Simulation summary

We ran ωB97X-D3(BJ) on the gas-phase protolysis SiH2I2 + HN(CH3)2 → SiHI2N(CH3)2 + H2 and found that its Δ_rS(298 K, 1 bar) is -41.9 J/(mol K) and its ΔZPVE from reactants to products is -19.5 kJ/mol. We ran ωB97X-D3(BJ) on the gas-phase ligand exchange MoO2Br2 + TiCl4 → MoO2BrCl + TiBrCl3 and found that its Δ_rS(298 K, 1 bar) is 17.1 J/(mol K) and its ΔZPVE from reactants to products is 0.1 kJ/mol. We ran ωB97X-D3(BJ) on the gas-phase reaction Hf(N(CH3)2)3Cp + SiH3NHSiH3 → Hf(N(SiH3)2)(N(CH3)2)3 + CpH (second reactant: a molecular model of an imide bridge; surface modeled: silicon nitride) and found that its Δ_rS(298 K, 1 bar) is 8.8 J/(mol K). We ran ωB97X-D3(BJ) on the gas-phase abstraction Ni(tmeda)Cl2 + Cl → Ni(CH3N(CH2)CH2CH2N(CH3)CH3)Cl2 + HCl (tmeda: tetramethylethylenediamine) (remark: spin-contaminated) and found that its Δ_rS(298 K, 1 bar) is 22.1 J/(mol K) and its ΔZPVE from reactants to products is -15.1 kJ/mol. We ran ωB97X-D3(BJ) on the gas-phase abstraction Rh(C2H4)2(acac) + F → Rh(CH3C(O)CHC(CH2)O)(C2H4)2 + HF (acac: acetylacetonate) and found that its Δ_rS(298 K, 1 bar) is 17.4 J/(mol K) and its ΔZPVE from reactants to products is -10.4 kJ/mol. We ran ωB97X-D3(BJ) on the ligand-exchange pathway from WHCl4 + AlH3 to WH2Cl3 + AlH2Cl in the gas phase (remark: a structure keeps a stray imaginary mode) and found that its Δ_rS(298 K, 1 bar) is 26.9 J/(mol K) and its ΔZPVE from reactants to products is 3.1 kJ/mol. We ran ωB97X-D3(BJ) on the gas-phase insertion RhH(CO)4 + SiF2 → Rh(SiHF2)(CO)4 and found that its Δ_rS(298 K, 1 bar) is -167.3 J/(mol K) and its ΔZPVE from reactants to products is 8.7 kJ/mol. When the gas-phase abstraction Rh(acac)(cod) + CH3 → Rh(cyclo[CH2CH2CHCHCH2CHCHCH])(acac) + CH4 (acac: acetylacetonate, cod: 1,5-cyclooctadiene) is calculated with ωB97X-D3(BJ), the Δ_rS(298 K, 1 bar) is 8.7 J/(mol K) and the ΔZPVE from reactants to products is 2.9 kJ/mol. We ran ωB97X-D3(BJ) on the gas-phase oxidative addition TaHCp2 + N2H4 → TaH(NH2)2Cp2 and found that its Δ_rS(298 K, 1 bar) is -182.0 J/(mol K) and its ΔZPVE from reactants to products is 7.0 kJ/mol. We ran ωB97X-D3(BJ) on the reaction of Si(OCH3)4 with CH3SH to form Si(OCH3)3(SCH3) and CH3OH in the gas phase and found that its Δ_rS(298 K, 1 bar) is 8.4 J/(mol K) and its ΔZPVE from reactants to products is 4.9 kJ/mol. When the gas-phase reaction La(OMe)3 + H2O → La(OH)(OMe)2 + MeOH is calculated with PBE0-D3(BJ) (remark: not checked against measurements), the ΔS_rxn at 298 K and 1 bar is 21 J/(mol K). When the ligand-exchange pathway from In(CH3)3 + BBr3 to In(CH3)2Br + BBr2CH3 in the gas phase is calculated with ωB97X-D3(BJ), the Δ_rS(298 K, 1 bar) is 1.5 J/(mol K) and the ΔZPVE from reactants to products is 6.4 kJ/mol. When the ligand-exchange pathway from GaH2F + AlH3 to GaH3 + AlH2F in the gas phase is calculated with ωB97X-D3(BJ), the Δ_rS(298 K, 1 bar) is -1.0 J/(mol K) and the ΔZPVE from reactants to products is 1.3 kJ/mol. When the gas-phase silylation YCl3 + Si2Cl6 → Y(SiCl3)Cl2 + SiCl4 is calculated with ωB97X-D3(BJ) (remark: a species has a lower isomer; an atom bridges the metal and another atom in the product), the Δ_rS(298 K, 1 bar) is 7.0 J/(mol K) and the ΔZPVE from reactants to products is -0.7 kJ/mol. We ran ωB97X-D3(BJ) on the gas-phase oxidative addition Rh(C2H4)Cp + H2S → RhH(C2H4)Cp(SH) and found that its Δ_rS(298 K, 1 bar) is -153.9 J/(mol K) and its ΔZPVE from reactants to products is 12.9 kJ/mol. When the gas-phase protolysis Mo((CH3)3CN)2(N(CH3)2)2 + CH3OH → Mo((CH3)3CN)2(N(CH3)2)(CH3O) + HN(CH3)2 is calculated with ωB97X-D3(BJ), the Δ_rS(298 K, 1 bar) is 4.7 J/(mol K) and the ΔZPVE from reactants to products is 3.8 kJ/mol. We ran ωB97X-D3(BJ) on the reaction TaBr5(g) + Si2Cl6(g) → Ta(SiCl3)Br4(g) + SiBrCl3(g) (remark: an atom bridges the metal and another atom in the product) and found that its Δ_rS(298 K, 1 bar) is 5.6 J/(mol K) and its ΔZPVE from reactants to products is 0.5 kJ/mol. We ran ωB97X-D3(BJ) on the reaction of MoCl4 with CH3CH2OH to form Mo(CH3CH2O)Cl3 and HCl in the gas phase and found that its Δ_rS(298 K, 1 bar) is -2.9 J/(mol K) and its ΔZPVE from reactants to products is -10.5 kJ/mol. We ran ωB97X-D3(BJ) on the gas-phase ligand exchange Mo(CH2CHCH2)Cp(CO)2 + Al(C2H5)3 → Mo(C2H5)Cp(CO)2 + Al(CH2CHCH2)(C2H5)2 and found that its Δ_rS(298 K, 1 bar) is 5.1 J/(mol K) and its ΔZPVE from reactants to products is -1.2 kJ/mol. We ran ωB97X-D3(BJ) on the gas-phase reaction Ru(cyclo[CHCHCHCHN])(EtCp) + Si(NH2)4 → Ru(cyclo[CHCHCHCHN])(NH2) + Si(NH2)3(cyclo[C(CH2CH3)CHCHCHCH]) (second reactant: a molecular model of an amino group; surface modeled: silicon nitride) and found that its Δ_rS(298 K, 1 bar) is 44.5 J/(mol K) and its ΔZPVE from reactants to products is -8.8 kJ/mol. We ran ωB97X-D3(BJ) on the ligand-exchange pathway from W(CH3)6 + SiH2Cl2 to W(CH3)5Cl + SiH2ClCH3 in the gas phase and found that its Δ_rS(298 K, 1 bar) is 7.6 J/(mol K) and its ΔZPVE from reactants to products is 3.3 kJ/mol. When the gas-phase oxidative addition Rh(EtCp)(CO) + HF → RhH(EtCp)F(CO) is calculated with ωB97X-D3(BJ), the Δ_rS(298 K, 1 bar) is -148.8 J/(mol K) and the ΔZPVE from reactants to products is 7.5 kJ/mol. When the addition reaction WOF4 + Si2H6 → W(SiH3O)(SiH3)F4 in the gas phase is calculated with ωB97X-D3(BJ), the Δ_rS(298 K, 1 bar) is -136.9 J/(mol K) and the ΔZPVE from reactants to products is 6.9 kJ/mol. We ran ωB97X-D3(BJ) on the gas-phase protolysis Cu(hfac)(cod) + HI → Cu(cod)I + Hhfac (Hhfac: hexafluoroacetylacetone (enol), cod: 1,5-cyclooctadiene, hfac: hexafluoroacetylacetonate) and found that its Δ_rS(298 K, 1 bar) is 50.6 J/(mol K) and its ΔZPVE from reactants to products is 14.8 kJ/mol.